{"formula": "AlGa4Rh", "sg": "I4/mcm, no. 140", "xc": "HSE", "N(E) within ~0.4 eV of E_F [states/eV per atom]": 0.296, "G_VRH [GPa]": 32.33, "Young's modulus (Voigt–Reuss–Hill average) [GPa]": 87.61, "elastic stiffness constant C11 [GPa]": 148.9, "elastic stiffness constant C12 [GPa]": 49.69, "elastic stiffness constant C13 [GPa]": 81.39}
{"formula": "Co5RhTi2", "sg": "I4/mmm, no. 139", "case": "Al_Co (next to 8 Co and 4 Ti), on 1 of 20 sublattice sites", "xc": "r²SCAN", "N(E) within ~0.4 eV of E_F [states/eV per atom]": 0.733, "spin polarisation near the Fermi level [%]": -78.83, "largest atomic spin magnetic moment [Bohr magnetons]": 1.465}
{"formula": "rhombohedral perovskite CuLaO3", "case": "Ca_La, on 1 of 8 sublattice sites", "xc": "HSEsol", "N(E) within ~0.4 eV of E_F [states/eV per atom]": 0.157}
{"formula": "Ga2NiPd3La2", "sg": "P3m1, no. 156", "case": "Hf_La (14-fold site), on 1 of 8 sublattice sites", "xc": "GGA-PBEsol", "N(E) within ~0.4 eV of E_F [states/eV per atom]": 0.573}
{"formula": "BaZnBiSb", "sg": "C2/m", "case": "neutral Sb vacancy, 32-atom cell", "xc": "HSE03", "N(E) within ~0.4 eV of E_F [states/eV per atom]": 0.209}
{"formula": "PtNiCu6", "sg": "C2/m", "case": "neutral Ni-on-Pt antisite, 32-atom cell", "xc": "r²SCAN", "N(E) within ~0.4 eV of E_F [states/eV per atom]": 0.533}
{"formula": "Ru3RhPt", "sg": "P3m1", "case": "Pd substituting for Rh (next to 6 Rh and 6 Ru), 25% Pd", "xc": "r²SCAN+D3(BJ)-ATM", "N(E) within ~0.4 eV of E_F [states/eV per atom]": 1.040}
{"formula": "SnAlMn4C2", "sg": "P-6m2, no. 187", "case": "V_Al^0, cell size N_atoms = 32", "xc": "GGA-PBEsol", "remark": "not the ground state", "N(E) within ~0.4 eV of E_F [states/eV per atom]": 0.740, "spin polarisation near the Fermi level [%]": -17.65, "largest atomic spin magnetic moment [Bohr magnetons]": 1.864}